Simulation summary

Bi3AsS6 [Cmc21]
functional: r2SCAN+SOC
remark: The undoped crystal's own electrons and holes change the coefficient by 10 μV/K or more up to 10¹⁸ per cm³ at 900 K, and the second set's often at heavier doping and lower temperature too. Those values hang on the gap, and on giving electrons and holes the same relaxation time. r2SCAN usually makes a gap too narrow. HSE06 gives these bands a gap of 1.38 eV
intrinsic σ/τ at 600 K: 0.00040 ×10¹⁸ per Ω m s
intrinsic σ/τ at 900 K: 0.019 ×10¹⁸ per Ω m s